Simulation summary

| compound | space group | system | functional | remark | ionization potential [eV] |
|---|---|---|---|---|---|
| (010)-oriented NaHgSe surface | C2/m | film 5.4 angstroms in thickness | LDA | - | 5.15 |
| W2Mo3S4Se6 | Cm | 2D slab, 2-layer slab | HSE06+D3(BJ) | doubtful | 5.55 |
| (110)-oriented antimony oxysulfide surface | Cmc2_1 | film 3.7 angstroms in thickness | HSEsol | - | 6.19 |
| (010)-oriented chromia surface | Immm | film 7.7 angstroms in thickness | r²SCAN | not the ground state | 4.66 |
| (110)-oriented MnCoO4 surface | Imma | film 8.0 angstroms in thickness | r²SCAN | doubtful | 6.54 |
| SrGe2As2 | R-3m | 2D slab, 2-layer slab | rev-vdW-DF2 | - | 4.25 |
| (100)-oriented Tl2ZnF4 surface | I4/mmm | film 10.3 angstroms in thickness | PBEsol | - | 6.09 |
| (11-20)-oriented HgBi2 surface | P-3m1 | film 9.0 angstroms in thickness | HSE06 | - | 4.47 |